Computed values

The reaction O-Fe(iPr-amd)* + H2S → O-Fe(SH)* + HiPr-amd (co-reactant's ligand exchange; following O-H* + Fe(iPr-amd)2 → O-Fe(iPr-amd)* + HiPr-amd; the grafted Fe is bonded to one O and one OH of the surface; iPr-amd = N,N'-diisopropylacetamidinato) on α-cristobalite SiO2(101) with 4.9 single silanols per nm² (1.63 nm² cell) was studied in r²SCAN+rVV10 (remark: not checked against measurements), where its adsorption energy of the reactant before it reacts (negative values mean binding) equals -0.65 eV, its energy change on going from the separated reactants to the separated products equals 0.27 eV, its energy change from the separated reactants to the separated products, at the energetically preferred site found equals 0.15 eV, its reaction energy to the adsorbed product state, referenced to the separated reactants, before desorption equals -1.61 eV and its energy cost of desorbing the gaseous product from the surface equals 1.88 eV.